First-principles data

## baddeleyite-type HfO2, O interstitial, net magnetization 1 μB (q = +1), 0 μB (q = 0)
DD-r2SCAN results
remark: one vibration describes it poorly; from an extrapolated curve; such values missed their lab check
S_HR in charge state +1, from the geometry of charge state 0: 49